{"formula": "Nb5Mo4Ru", "sg": "P4/mmm, tetragonal", "xc": "r²SCAN", "worst-axis resistivity scaling figure of merit ρ_0 × λ [×10⁻¹⁶ Ω m²]": 15.1}
{"formula": "Sm4Mg7Ge6", "sg": "C2/m, monoclinic", "xc": "r²SCAN", "worst-axis resistivity scaling figure of merit ρ_0 × λ [×10⁻¹⁶ Ω m²]": 57.3}
{"formula": "GdRu2SiP", "sg": "I4mm, tetragonal", "xc": "r²SCAN", "worst-axis resistivity scaling figure of merit ρ_0 × λ [×10⁻¹⁶ Ω m²]": 22.4}
{"formula": "Sc6RuIn5", "sg": "Cmmm, orthorhombic", "xc": "r²SCAN", "worst-axis resistivity scaling figure of merit ρ_0 × λ [×10⁻¹⁶ Ω m²]": 43.4}